Calculations on MoCo3B2 [P6/mmm] (on the lattice of NbCo3B2) with TASK (remark: doubtful) yield a total magnetic moment per atom of 0.3 μB per atom.

Calculations on gold indium antimonide (Au₂In₂Sb) [P-3m1, No. 164] ((0001) biaxial strain, ε = +1%) with PBEsol (remark: doubtful) yield a D(E) averaged from about 0.2 eV below to about 0.2 eV above E_F of 0.406 states/eV per atom.